First-principles data

ordered Hf0.25Zr0.75N (No. 123)
functional: DFT-PBE
enthalpy of formation: -1.76 eV atom⁻¹

Fe3Sn (Pm-3m), on the lattice of Fe3Ga
functional: DFT-PBEsol
bulk elastic modulus: 296 GPa

Mn3Co2Ni7 (P2/m)
functional: MACE-MPA-0 (machine-learned potential)
remark: without LO-TO splitting
highest phonon wavenumber at q = 0 (without LO–TO splitting): 264 cm⁻¹

Al1 N3 Sc1 Y1 (No. 15)
functional: PET-MAD-S 1.6 (machine-learned potential)
transverse acoustic velocity vT in polycrystalline form: 5.166 km/s
Debye temperature from elastic wave velocities: 750.2 K

tetragonal LaVO4 (I41/amd), +2% biaxial strain in the (100) plane
functional: PET-OMat-S (machine-learned potential)
energy relative to the unstrained structure: 9.310 meV atom⁻¹
⟨σ∥⟩ (tension positive): 4.552 GPa

Ge5 Pb3 (No. 25)
functional: LAK
remark: doubtful: it includes the strain energy of another functional's geometry
enthalpy of formation: 0.22 eV atom⁻¹

Al5 Ga1 N6 (No. 146)
functional: SevenNet-l3i5 (machine-learned potential)
Voigt–Reuss–Hill shear modulus: 111.2 GPa
Young's modulus (Voigt–Reuss–Hill average): 279.6 GPa
C11: 352.0 GPa
C12: 132.4 GPa
C13: 100.3 GPa
C33: 355.6 GPa

Al1 Ga1 N1 Sb1 (No. 25)
functional: DFT-PBEsol
volume: 18.4 A^3/atom

La1 Na1 O6 Zr2 (No. 123)
functional: PBE+U
remark: doubtful
electron effective mass m*: 0.63 m_0

ordered In0.5Al0.5P (No. 166)
functional: MACE-MPA-0 (machine-learned potential)
enthalpy of formation: -0.17 eV atom⁻¹

Al5 Ta3 (No. 47)
functional: DFT-PBE
volume: 16.4 A^3/atom

LiBaLaTeO6 (F-43m), at 16 GPa
functional: DFT-PBE
remark: doubtful
hole effective mass (harmonic mean over directions): 1.180 m_0

La2PtVO6 (P4/mmm)
functional: DFT-PBE
magnetic moment: 0.19 Bohr magnetons per atom

ordered Mg0.5Zn0.5O (No. 31)
functional: DFT-PBE
first-shell O bond distance (max.): 2.053 Å

HfWO5 (Pm), at 5 GPa
functional: DFT-HSE06
calculated Eg: 2.79 eV

TiVO4 (I-4m2), started as Imm2
functional: DFT (LDA)
remark: doubtful: it includes the strain energy of another functional's geometry
enthalpy of formation: -3.06 eV atom⁻¹